Simulation summary

- BaNiRuGe$_2$ [I-4m2]: r2SCAN electronic density of states near the Fermi level (within about 0.4 eV) 0.354 states/eV per atom
- Cu2InGaO4 [R-3m], 2 + 2 superlattice: SevenNet-0 (machine-learned potential) atomic volume 12.8 Å^3/atom
- GeScBiS$_2$Te$_2$ [Imm2], superlattice period 3 + 3: PET-MAD-S 1.6 (machine-learned potential) ΔH$_f$ -0.66 eV atom⁻¹
- Ca$_6$SiGeO$_2$ [P4/mmm], superlattice period 1 + 1: r2SCAN+D3(BJ)-ATM atomic volume 20.5 Å^3/atom
- Ba$_4$PbP [P4/mmm]: PBEsol K$_0$ 25 GPa
- fluorite-type platinum dialuminide [Fm-3m]: r2SCAN K$_0$ 142 GPa
- BaSrSe4Te2 [P2_1], superlattice period 2 + 2: MACE-MPA-0 (machine-learned potential) atomic volume 30.2 Å^3/atom
- ZrTiNb$_4$Cd$_2$ [Pmmm], superlattice period 2 + 2: HISS computed E$_{gap}$ 0.00 eV